Computed values

trigonal Pb₂K₂Ge₂O₇ (P-3), (10-10) surface, film 15.0 angstroms in thickness
functional: MS0
remark: doubtful: it includes the strain energy of another functional's geometry
γ_surf: 0.6 J m-2

Li11MgNi4Ag2 (Cm)
functional: r2SCAN
mean atomic volume: 14 Å³/atom